Calculated properties

| formula | space group | case | functional | remark | result | measured |
|---|---|---|---|---|---|---|
| rhombohedral NbW2C2 | No. 166 | - | r²SCAN+SOC | - | formation energy -0.3 eV/atom | - |
| rhombohedral Ca2AsPS6 | No. 146 | under biaxial strain of +0.5% in the (0001) plane | HSE06+D3 | without LO-TO splitting | highest zone-center phonon 584 cm-1 | - |
| In2Ga5N7 | I-4m2 | - | PET-OMAD-S (machine-learned potential) | - | lowest optical phonon at the zone centre (negative if imaginary) 69.59 cm⁻¹; mean lattice thermal conductivity at 300 K 64.79 W/(m K); lattice thermal conductivity across the c axis at 300 K 80.76 W/(m K); mean lattice thermal conductivity at 300 K with a single isotope of each element 71.18 W/(m K) | - |
| Ba2LuAsO6 | Fm-3m | - | SCAN | - | electron effective mass 0.37 m_e | - |
| tetragonal Li3PO4 | No. 121 | - | HSE06 | - | calculated smallest direct gap 8.560 eV | Li3PO4 (γ, Pnma): band gap = 8.0 eV (single crystal) |
| Y2TiNbGe2 | P-4m2 | - | HISS | - | density of states within about 0.2 eV of the Fermi level 0.270 states/eV per atom; spin polarisation near the Fermi level 80.71 %; largest spin moment on one atom 0.500 μB | - |
| trigonal YAgSeS | No. 156 | - | HSE06 | - | calculated band gap 2.7 eV | - |
| body-centered cubic Li | - | -1.2% uniaxial deformation along [001] | WC | - | resistivity times mean free path, ρλ (in the basal plane) 9.672 10⁻¹⁶ Ω m²; resistivity times mean free path, ρλ (along c) 9.652 10⁻¹⁶ Ω m² | - |
| tetragonal Mg2SnSiP4 | No. 82 | - | SCAN0 | - | volume 22 Å³/atom | - |
| Nb2Re3 | C2/m | - | PBEsol | - | volume 16 Å³/atom | - |
| 8H-SiC | - | under biaxial strain of +1% in the (0001) plane | HSE06+BSE | - | refractive index at 589 nm with excitons 2.738 | unstrained SiC (phase not stated): refractive index = 2.654 |
| tetragonal Y4RuZn3 | No. 123 | - | PBEsol | - | density of states within about 0.2 eV of the Fermi level 0.854 states/eV per atom; shear modulus (Hill average) 36.53 GPa; Young's modulus (Hill average) 94.63 GPa; elastic constant C11 122.5 GPa; elastic constant C12 59.87 GPa; elastic constant C13 57.30 GPa | - |